Computed values

Task: estimate the a symmetry test for piezoelectricity result for CaMgMn2O4 (space group Cmmm).
Answer: largest harvesting figure e31,f²/ε 0.0 GPa, hydrostatic piezoelectric coefficient 0.0 pC/N, largest piezoelectric shear coefficient 0.0 pC/N and largest coupling of a shear thickness vibration 0.0 %

Task: estimate the a symmetry test for piezoelectricity result for ilmenite NaNbO3.
Answer: largest harvesting figure e31,f²/ε 0.0 GPa, hydrostatic piezoelectric coefficient 0.0 pC/N, largest piezoelectric shear coefficient 0.0 pC/N and largest coupling of a shear thickness vibration 0.0 %